{"compound": "the aqueous cleavage of the Si-C bond of Si(CH2SiH3)F2-CH2SiH3 (a cluster model of SiC or SiCO) by F⁻", "system": "3 further explicit waters, etchant at 1 mol/L, associative path", "method": "ωB97M-V/SMD//B3LYP-D4", "remark": "this method missed its lab check", "ΔG(separated reactants → reactant complex) at 25 °C [kJ/mol]": 33.1, "G(TS1) − G(separated reactants) for Si–F formation at 25 °C [kJ/mol]": 35.2, "Gibbs free energy change for forming the intermediate adduct from the separated reactants at 25 °C [kJ/mol]": 17.5, "Gibbs energy of the second transition state relative to the separated reactants (Si-O forms, Si-C breaks and H transfer, 25 °C) [kJ/mol]": 158.7, "free energy of the product complex with respect to the isolated reactants at 25 °C [kJ/mol]": -76.7}
{"compound": "wurtzite AlN with Zn on 12.5% of the cation sites and compensating vacancies on 4.17% of the N sites", "system": "σ = 0, single SQS configuration, Al42Zn6N46", "method": "r²SCAN", "remark": "the same calculation in HSE06 missed its lab check", "theoretical bandgap (counting any defect levels) [eV]": 1.4}
{"compound": "orthorhombic TiSi2", "space_group": "Fddd", "system": "freestanding (001) thin film (t = 0.85 nm), slab of 4 atomic planes, indexed with a shortest and c longest", "method": "r²SCAN", "N(EF) [states/(eV atom)]": 0.599}
{"compound": "yttrium-doped wurtzite Ga0.75Sc0.25N (16.7% of cation sites)", "system": "σ = 0, single SQS configuration, Ga28Sc12Y8N48", "method": "r²SCAN", "remark": "not checked against measurements", "static dielectric constant perpendicular to c at fixed strain": 11.53, "static relative permittivity εr along c at constant strain": 15.51}
{"compound": "Ru on Ti's site in amorphous TiSi", "system": "mean over sites", "method": "r²SCAN", "remark": "not checked against measurements; a learned potential made the glass; sites were chosen for an easy hop of the host's atom", "ΔE‡ for the hop into a neighboring Ti vacancy [eV]": 0.88}
{"compound": "lone Ar atom on a substrate-free pristine SiO2 bilayer with a hexagonal lattice", "system": "translocation transition state", "method": "HSE06-D3(BJ) on r2SCAN+rVV10 geometries", "theoretical electronic bandgap at the Gamma point (periodic sheet, 84 atoms) [eV]": 7.39}
{"compound": "Σ9 (114)[1-10] symmetric tilt grain boundary in rock-salt MgO", "method": "HSE06", "remark": "from thin grains and few k-points, so it can be tenths of an eV off", "theoretical gap energy Eg [eV]": 4.34, "highest occupied level vs. bulk VBM [eV]": 0.53, "lowest unoccupied level relative to the bulk conduction band minimum [eV]": -1.67}
{"compound": "the reaction TiCl4* + H* → TiCl3* + HCl* on Si-terminated TiSi(210) (axes b < c < a)", "method": "RPBE//rev-vdW-DF2", "remark": "this method puts whole depositions too far uphill", "reaction energy with each species adsorbed separately [eV]": 0.85}